{"compound": "Mg3Si2", "space_group": "P4/mbm, tetragonal", "method": "r²SCAN", "absorption cross section per particle volume (C_abs/V) for a small sphere immersed in water, 400 to 700 nm [μm²/μm³]": 13, "absorption cross section per particle volume (C_abs/V) for a small sphere immersed in water, 700 to 1350 nm [μm²/μm³]": 4.3}
{"compound": "Mg4IrPd3", "space_group": "P4/mmm, tetragonal", "method": "r²SCAN", "absorption cross section per particle volume (C_abs/V) for a small sphere immersed in water, 400 to 700 nm [μm²/μm³]": 23, "absorption cross section per particle volume (C_abs/V) for a small sphere immersed in water, 700 to 1350 nm [μm²/μm³]": 4.8}
{"compound": "Zn4Ga2Al3", "space_group": "P3m1, trigonal", "method": "r²SCAN", "absorption cross section per particle volume (C_abs/V) for a small sphere immersed in water, 400 to 700 nm [μm²/μm³]": 2.1, "absorption cross section per particle volume (C_abs/V) for a small sphere immersed in water, 700 to 1350 nm [μm²/μm³]": 0.52}
{"compound": "YbBe2Si2", "space_group": "P4/nmm, tetragonal", "method": "r²SCAN", "absorption cross section per particle volume (C_abs/V) for a small sphere immersed in water, 400 to 700 nm [μm²/μm³]": 13, "absorption cross section per particle volume (C_abs/V) for a small sphere immersed in water, 700 to 1350 nm [μm²/μm³]": 5.1}
{"compound": "Mg2In6Sn", "space_group": "C2/m, monoclinic", "method": "r²SCAN", "absorption cross section per particle volume (C_abs/V) for a small sphere immersed in water, 400 to 700 nm [μm²/μm³]": 5.2, "absorption cross section per particle volume (C_abs/V) for a small sphere immersed in water, 700 to 1350 nm [μm²/μm³]": 1.3}
{"compound": "Ni3TiTe4", "space_group": "P-43m, cubic", "method": "r²SCAN", "absorption cross section per particle volume (C_abs/V) for a small sphere immersed in water, 400 to 700 nm [μm²/μm³]": 18, "absorption cross section per particle volume (C_abs/V) for a small sphere immersed in water, 700 to 1350 nm [μm²/μm³]": 12}
{"compound": "Ti3PSe3", "space_group": "I4132, cubic", "method": "r²SCAN", "absorption cross section per particle volume (C_abs/V) for a small sphere immersed in water, 400 to 700 nm [μm²/μm³]": 17, "absorption cross section per particle volume (C_abs/V) for a small sphere immersed in water, 700 to 1350 nm [μm²/μm³]": 6.6}
{"compound": "Y2Mg3", "space_group": "P4/mmm, tetragonal", "method": "r²SCAN", "absorption cross section per particle volume (C_abs/V) for a small sphere immersed in water, 400 to 700 nm [μm²/μm³]": 21, "absorption cross section per particle volume (C_abs/V) for a small sphere immersed in water, 700 to 1350 nm [μm²/μm³]": 5.2}
{"compound": "W5Ir6Pt", "space_group": "Immm", "method": "r²SCAN", "absorption cross section per particle volume (C_abs/V) for a small sphere immersed in water, 400 to 700 nm [μm²/μm³]": 8.6, "absorption cross section per particle volume (C_abs/V) for a small sphere immersed in water, 700 to 1350 nm [μm²/μm³]": 3.0}
{"compound": "V6PtGe", "space_group": "Pm-3, cubic", "method": "r²SCAN", "absorption cross section per particle volume (C_abs/V) for a small sphere immersed in water, 400 to 700 nm [μm²/μm³]": 11, "absorption cross section per particle volume (C_abs/V) for a small sphere immersed in water, 700 to 1350 nm [μm²/μm³]": 2.7}
{"compound": "Ni2IrTe4", "space_group": "C2/m, monoclinic", "method": "r²SCAN", "absorption cross section per particle volume (C_abs/V) for a small sphere immersed in water, 400 to 700 nm [μm²/μm³]": 19, "absorption cross section per particle volume (C_abs/V) for a small sphere immersed in water, 700 to 1350 nm [μm²/μm³]": 5.2}
{"compound": "Y2Ir3CuP4", "space_group": "P-4m2, tetragonal", "method": "r²SCAN", "absorption cross section per particle volume (C_abs/V) for a small sphere immersed in water, 400 to 700 nm [μm²/μm³]": 16, "absorption cross section per particle volume (C_abs/V) for a small sphere immersed in water, 700 to 1350 nm [μm²/μm³]": 7.8}
{"compound": "CaIrGe", "space_group": "P21/c, monoclinic", "method": "r²SCAN", "absorption cross section per particle volume (C_abs/V) for a small sphere immersed in water, 400 to 700 nm [μm²/μm³]": 16, "absorption cross section per particle volume (C_abs/V) for a small sphere immersed in water, 700 to 1350 nm [μm²/μm³]": 6.5}
{"compound": "Sc3RuIn3Si2", "space_group": "P-62m, hexagonal", "method": "r²SCAN", "absorption cross section per particle volume (C_abs/V) for a small sphere immersed in water, 400 to 700 nm [μm²/μm³]": 9.5, "absorption cross section per particle volume (C_abs/V) for a small sphere immersed in water, 700 to 1350 nm [μm²/μm³]": 4.3}
{"compound": "La2AgAu", "space_group": "P21/m", "method": "r²SCAN", "absorption cross section per particle volume (C_abs/V) for a small sphere immersed in water, 400 to 700 nm [μm²/μm³]": 29, "absorption cross section per particle volume (C_abs/V) for a small sphere immersed in water, 700 to 1350 nm [μm²/μm³]": 5.2}
{"compound": "BaPtIn2", "space_group": "Cmcm, orthorhombic", "method": "r²SCAN", "absorption cross section per particle volume (C_abs/V) for a small sphere immersed in water, 400 to 700 nm [μm²/μm³]": 20, "absorption cross section per particle volume (C_abs/V) for a small sphere immersed in water, 700 to 1350 nm [μm²/μm³]": 6.5}
{"compound": "In5Ga4", "space_group": "C2/m, monoclinic", "method": "r²SCAN", "absorption cross section per particle volume (C_abs/V) for a small sphere immersed in water, 400 to 700 nm [μm²/μm³]": 4.4, "absorption cross section per particle volume (C_abs/V) for a small sphere immersed in water, 700 to 1350 nm [μm²/μm³]": 1.3}
{"compound": "Ca2Pt7GaP3", "space_group": "I-4m2, tetragonal", "method": "r²SCAN", "absorption cross section per particle volume (C_abs/V) for a small sphere immersed in water, 400 to 700 nm [μm²/μm³]": 17, "absorption cross section per particle volume (C_abs/V) for a small sphere immersed in water, 700 to 1350 nm [μm²/μm³]": 3.9}
{"compound": "Ca2RhPd3Ge4", "space_group": "P-4m2, tetragonal", "method": "r²SCAN", "absorption cross section per particle volume (C_abs/V) for a small sphere immersed in water, 400 to 700 nm [μm²/μm³]": 29, "absorption cross section per particle volume (C_abs/V) for a small sphere immersed in water, 700 to 1350 nm [μm²/μm³]": 4.7}
{"compound": "Y4GaSiN", "space_group": "Cmcm", "method": "r²SCAN", "absorption cross section per particle volume (C_abs/V) for a small sphere immersed in water, 400 to 700 nm [μm²/μm³]": 19, "absorption cross section per particle volume (C_abs/V) for a small sphere immersed in water, 700 to 1350 nm [μm²/μm³]": 5.3}
{"compound": "Ti3IrO", "space_group": "Cmcm", "method": "r²SCAN", "absorption cross section per particle volume (C_abs/V) for a small sphere immersed in water, 400 to 700 nm [μm²/μm³]": 13, "absorption cross section per particle volume (C_abs/V) for a small sphere immersed in water, 700 to 1350 nm [μm²/μm³]": 4.4}
{"compound": "CaMgAl", "space_group": "Amm2, orthorhombic", "method": "r²SCAN", "absorption cross section per particle volume (C_abs/V) for a small sphere immersed in water, 400 to 700 nm [μm²/μm³]": 20, "absorption cross section per particle volume (C_abs/V) for a small sphere immersed in water, 700 to 1350 nm [μm²/μm³]": 3.5}
{"compound": "YPd5Al", "space_group": "P4/mmm, tetragonal", "method": "r²SCAN", "absorption cross section per particle volume (C_abs/V) for a small sphere immersed in water, 400 to 700 nm [μm²/μm³]": 12, "absorption cross section per particle volume (C_abs/V) for a small sphere immersed in water, 700 to 1350 nm [μm²/μm³]": 6.4}
{"compound": "TaFeRhPt", "space_group": "Pmmm, orthorhombic", "method": "r²SCAN", "absorption cross section per particle volume (C_abs/V) for a small sphere immersed in water, 400 to 700 nm [μm²/μm³]": 7.5, "absorption cross section per particle volume (C_abs/V) for a small sphere immersed in water, 700 to 1350 nm [μm²/μm³]": 2.5}
{"compound": "ZrNiAs", "space_group": "Pnma, orthorhombic", "method": "r²SCAN", "absorption cross section per particle volume (C_abs/V) for a small sphere immersed in water, 400 to 700 nm [μm²/μm³]": 13, "absorption cross section per particle volume (C_abs/V) for a small sphere immersed in water, 700 to 1350 nm [μm²/μm³]": 5.0}
{"compound": "Nb3Ni2", "space_group": "I4/mmm", "method": "r²SCAN", "absorption cross section per particle volume (C_abs/V) for a small sphere immersed in water, 400 to 700 nm [μm²/μm³]": 9.7, "absorption cross section per particle volume (C_abs/V) for a small sphere immersed in water, 700 to 1350 nm [μm²/μm³]": 4.2}
{"compound": "HfTiRu", "space_group": "Amm2, orthorhombic", "method": "r²SCAN", "absorption cross section per particle volume (C_abs/V) for a small sphere immersed in water, 400 to 700 nm [μm²/μm³]": 11, "absorption cross section per particle volume (C_abs/V) for a small sphere immersed in water, 700 to 1350 nm [μm²/μm³]": 3.8}
{"compound": "PdZn4", "space_group": "Cmmm, orthorhombic", "method": "r²SCAN", "absorption cross section per particle volume (C_abs/V) for a small sphere immersed in water, 400 to 700 nm [μm²/μm³]": 13, "absorption cross section per particle volume (C_abs/V) for a small sphere immersed in water, 700 to 1350 nm [μm²/μm³]": 3.4}
{"compound": "HfAu6Al", "space_group": "C2/m", "method": "r²SCAN", "absorption cross section per particle volume (C_abs/V) for a small sphere immersed in water, 400 to 700 nm [μm²/μm³]": 15, "absorption cross section per particle volume (C_abs/V) for a small sphere immersed in water, 700 to 1350 nm [μm²/μm³]": 3.0}
{"compound": "Sc2Cr2C3", "space_group": "C2/m", "method": "r²SCAN", "absorption cross section per particle volume (C_abs/V) for a small sphere immersed in water, 400 to 700 nm [μm²/μm³]": 16, "absorption cross section per particle volume (C_abs/V) for a small sphere immersed in water, 700 to 1350 nm [μm²/μm³]": 5.8}
{"compound": "Sr4Pd2Ag5", "space_group": "P2/m", "method": "r²SCAN", "absorption cross section per particle volume (C_abs/V) for a small sphere immersed in water, 400 to 700 nm [μm²/μm³]": 30, "absorption cross section per particle volume (C_abs/V) for a small sphere immersed in water, 700 to 1350 nm [μm²/μm³]": 9.6}
{"compound": "Zr3Zn4In2", "space_group": "C2/m, monoclinic", "method": "r²SCAN", "absorption cross section per particle volume (C_abs/V) for a small sphere immersed in water, 400 to 700 nm [μm²/μm³]": 14, "absorption cross section per particle volume (C_abs/V) for a small sphere immersed in water, 700 to 1350 nm [μm²/μm³]": 5.0}